DFT results

- BaTbCuTeS₂(011) slab (Pnma): r2SCAN meta-GGA surface energy 0.56 J/m²
- SrTa₂As₂O₉ (R3̄m): r2SCAN meta-GGA bulk modulus 42 GPa
- LiCo₂Ni₆Ga₉As₂(010) slab (P2/m), no spin: DFT (PBEsol) surface energy 1.11 J/m²
- Cs5RbPtTe2 (Amm2): HSE06 hybrid DFT calculated band gap 2.27 eV
- Tc₃Ge(0001) slab (P6₃/mmc): r2SCAN meta-GGA surface energy 1.59 J/m²
- CoBe(310) slab (Pm3̄m), no spin: r2SCAN meta-GGA work function 4.48 eV
- Li₂Mo₃S₄ (P1̄): r2SCAN meta-GGA density 4.77 g/cm³, energy above competing phases 39 meV/atom, cohesive energy 4.58 eV/atom
- Ti₃B₈O₆N₈ (P3̄): r²SCANh formation energy -2.04 eV per atom
- Sr₃ONF(103) slab (Imm2): r2SCAN meta-GGA surface energy 0.58 J/m²
- kyawthuite (bismuth antimonate), put: donor, on: anion, density: saturated, kelvin: 300, level: hse06-edges: py-sc-fermi, on r²SCAN's energies with HSE06's band edges log10 of the free electrons per cm³ at 300 K 9.0, log10 of the dissolved donor atoms per cm³ 16.8, Fermi level at 300 K, below the conduction-band bottom 0.63 eV
- BaLaZr₂SbO₅ (P4/nmm): r2SCAN meta-GGA volume 18.2 Å³ per atom
- Nb₇Sb (I4/mmm): r2SCAN meta-GGA net magnetic moment 0.00 μB per atom
- Mg₂WMo₅Se₈ (P1): r2SCAN meta-GGA shear modulus 35 GPa, Young's modulus 89 GPa
- Ba2O (P4/nmm), (201) surface: r²SCAN+rVV10 work function 2.19 eV
- TlHfO(AsO4) (P41): HSE06 hybrid DFT calculated least direct gap 5.54 eV, calculated band gap with spin-orbit coupling 5.28 eV
- NaBa₃CaB₃N₆(101̄0) slab (R3̄m): r2SCAN meta-GGA (remark: may be polar) surface energy 0.95 J/m²
- Ti₃Al₇Ge₂ (C2/m): r2SCAN meta-GGA net magnetic moment 0.00 μB per atom
- Mg₃In₄(001) slab (I4/mmm): r²SCAN+rVV10 surface energy 0.63 J/m²
- Mn₃B (P4₂/n): r2SCAN meta-GGA (remark: the magnetic order is undecided) largest atomic moment 2.90 μB, magnetisation 0.34 T, size of the spin polarisation at Fermi level 4 %
- Ni₃SnN (Pm3̄m): r2SCAN meta-GGA net magnetic moment 0.00 μB per atom
- Mg₅In₄Ga₂O₈(PO₄)₄ (C2/m): HSE06 hybrid DFT calculated least direct gap 4.73 eV, calculated band gap with spin-orbit coupling 4.73 eV
- Bi₈In₃IrTa₃SbO₂₈ (P1): HSE06 hybrid DFT volume 14.2 Å³ per atom
- InGaAs₂ (Pca2₁): r²SCAN+rVV10 bulk modulus 67 GPa
- CsSrMg₂Sn₂ (P4/nmm): r²SCAN+rVV10 net magnetic moment 0.00 μB per atom